[r²SCAN] Gd3YHf3O11 (P1): shear modulus = 69 GPa, Young's modulus = 180 GPa